Computed values

| crystal | symmetry | case | theory | remark | substitution energy [eV] |
|---|---|---|---|---|---|
| ZrFeNi4 | F-43m | Cu substituting for Ni, 1 in 16 | r2SCAN+rVV10 | - | 0.39 |
| VP₂O₇ | P2₁, #4 | niobium dopant on a vanadium site, site fraction 1/4 | r2SCAN+rVV10 | doubtful: it includes the strain energy of another functional's geometry | -1.59 |
| Sc₄Ge₂N | I4/mmm, #139 | sulfur dopant on a nitrogen site, site fraction 1/5 | SevenNet-0 (machine-learned potential) | - | 1.19 |
| lead tin sulfide PbSnS₂ | P-1, #2 | antimony dopant on a tin site, site fraction 1/8 | MACE-MPA-0 (machine-learned potential) | - | 0.67 |
| LaCuGa | P31m | Pt substituting for Cu (next to 3 Ga and 6 La), 1 in 18 | MACE-MPA-0 (machine-learned potential) | - | -1.96 |
| W₂Mo₂S₇Te | Pm, #6 | bismuth dopant on a molybdenum site (next to 5 S and 1 Te), site fraction 1/4 | rVV10 | - | 5.54 |
| scandium rhodium copper boride Sc₂Rh₅CuB₂ | P4/mbm, #127 | carbon dopant on a boron site, site fraction 1/8 | optB88-vdW | doubtful: it includes the strain energy of another functional's geometry | 1.64 |
| gold antimonide Au₂Sb | P6₃/mmc, #194 | tin dopant on an antimony site, site fraction 1/8 | r2SCAN+D3(BJ) | - | -0.33 |